Computed values

compound  space group  functional  result
Na₂AgBi  P6₃/mmc  r2SCAN meta-GGA  energy of formation -0.3 eV/atom
KBiF₄  P2₁  DD-r²SCANH with spin-orbit coupling  computed band gap 7.7 eV
rock-salt GdP  -  DFT (PBE)  largest atomic moment 6.94 μB; magnetisation 1.73 T; size of the spin polarisation at Fermi level 46 %; lead of parallel spins over the best other order 3.4 meV per magnetic atom
NiMnI₄  R3̄m  r²SCAN+rVV10  density 5.50 g/cm³; energy above competing phases 9 meV/atom; cohesive energy 2.93 eV/atom
BaP₃  C2/m  r2SCAN meta-GGA  energy of formation -0.8 eV/atom
Tl₄HgTe₃  I4/mcm  r²SCAN+rVV10  net moment 0.0 μB/atom
Os₃Al₃Si₄  Im3̄m  DFT (PBE)  density 7.91 g/cm³; energy above competing phases 161 meV/atom; cohesive energy 5.65 eV/atom; states at Fermi level 0.38 per eV per atom
LaZrGe₃  P6₃/mmc  r2SCAN meta-GGA  energy of formation -0.8 eV/atom